Computed values

A gain peak (mostly the O-H stretch of hydrogen-bonded OH bonded to two Hf; the higher in wavenumber of 2 such) in the infrared difference spectrum (after less before, reacting groups only, field normal to the surface, 20 cm-1 line width) of the step O-H* + (O)2HfCl2* → (O)3HfCl* + HCl (earlier: HfCl4 binds at O-H and loses Cl as HCl, then the grafted group loses Cl as HCl to another O-H; one surface proton had also moved) on hydroxylated monoclinic HfO2(001), with 7.6 bridging OH per nm² (1.1 nm² cell) was studied in r²SCAN+rVV10 (remark: not checked against measurements; the product may have lower forms), where its gain in integrated IR intensity per cell, taken as that of one line of matching height equals 4.1 km/mol.
An In atom (bonded to 6 O; 3.96 Å from the defect) at an O vacancy holding one H (charge +1; as H on metal; the missing O was bonded to 2 In and 2 Zn; nearest metals Zn at 1.9 Å, In at 2.3 Å, Zn at 2.6 Å, In at 2.7 Å and Zn at 3.1 Å) in amorphous In-Zn oxide (In:Zn = 1:2) was studied in r2SCAN (remark: such values missed their lab check, which had only other elements; a learned potential made the glass), where its ¹¹⁵In quadrupolar coupling constant C_Q equals -160 MHz and its quadrupole asymmetry parameter η equals 0.73.
Within r²SCAN on HSE06 geometries, a Hf_Al-Sc_Al pair in AlN (charge -1, spin 1, about Cs symmetry, nucleus: Hf with 5 N at 2.05 to 2.79 Å, part of the defect and with the most spin) (remark: hardly checked against measurements for such a metal; the orbital term is left out, and may be large; the isotropic part lacks core polarization) is found to have an isotropic component of the ¹⁷⁷Hf hyperfine tensor of 54.4 MHz and a ¹⁷⁷Hf dipolar HFC A_dip (A∥ = A_iso + 2A_dip) of 5.55 MHz.
Within r2SCAN, a Zn atom (bonded to 4 O; 3.35 Å from the defect) at interstitial H (charge -1; as H on metal; nearest metals Ga at 1.6 Å, Ga at 2.7 Å, Ga at 2.9 Å, Zn at 3.2 Å and Zn at 3.4 Å) in amorphous phase of In-Ga-Zn-O with 1:2:1 cation stoichiometry (remark: such values missed their lab check; a learned potential made the glass; usually not the lowest form at this charge) is found to have a ⁶⁷Zn quadrupole coupling C_Q (eQV_zz/h) of 28.2 MHz and a quadrupole asymmetry parameter η of 0.03.